Simulation summary

Task: estimate the LAK on r2SCAN geometries result for an O atom (bonded to 1 In, 1 Ga and 1 Zn at 1.81 to 2.10 Å) in amorphous InGaZnO4 (sample 5, generated by quenching, no defect introduced) (remark: such values missed their lab check; a learned potential made the glass).
Answer: ¹⁷O quadrupole coupling C_Q (eQV_zz/h) 5.40 MHz